DFT results

When CeTh2B6C3 in R-3m, No. 166 is calculated with r²SCAN, the net spin moment is 0.00 μB per atom.

We ran r²SCAN on zavaritskite (BiOF) and found that its net spin moment is 0.00 μB per atom.

When Pm15SbSe8O48 in P1, No. 1 is calculated with r²SCAN (remark: 4f moments left out), the net spin moment is 0.00 μB per atom.

We ran vdW-DF-cx on PbSi4Te4Se in R3m, No. 160 and found that its net spin moment is 0.00 μB per atom.